Calculated properties

| Compound | Symmetry | Theory | Result |
|---|---|---|---|
| Sn$_{3}$Br$_{5}$Cl | #65 | r²SCAN+rVV10 | mean energy of the filled chlorine 3p states measured from the valence band edge -3.37 eV |
| YSc$_{2}$Rh | #62 | r²SCAN | number of electrons in occupied 4d states per Y atom 2.1; E$_{F}$-referenced center of mass of the occupied Y 4d partial DOS -1.62 eV; number of electrons in occupied 3d states per Sc atom 1.7; E$_{F}$-referenced center of mass of the occupied Sc 3d partial DOS -1.50 eV; number of electrons in occupied 4d states per Rh atom 8.4; E$_{F}$-referenced center of mass of the occupied Rh 4d partial DOS -2.92 eV |